First-principles data

Task: estimate the r2SCAN+rVV10 result for an isolated slab with 6 metal-atom layers built from bulk antipolar Pbca ZrO2 in the (100) orientation (indexed with a = 10.1 Å, b = 5.3 Å, c = 5.1 Å, clean slab biaxially strained by -3%) (remark: not checked against measurements).
Answer: mean bond length in cation layer 1 (counted from the surface, mean of both faces) 2.064 Å, mean bond length in cation layer 2 (counted from the surface, mean of both faces) 2.100 Å and mean bond length in cation layer 3 (counted from the surface, mean of both faces) 2.131 Å

Q: What does r2SCAN+rVV10 give for a vacuum-separated HfO2 (111) slab containing 5 cation layers and constructed from the monoclinic structure (space group P21/c) (1 × (2 N replacing 3 O) per surface in a 49 Å² cell) (remark: not checked against measurements)?
A: The mean bond length in cation layer 1 (counted from the surface, mean of both faces) is 2.105 Å, the mean bond length in cation layer 2 (counted from the surface, mean of both faces) is 2.125 Å and the mean bond length in cation layer 3 (counted from the surface, mean of both faces) is 2.122 Å.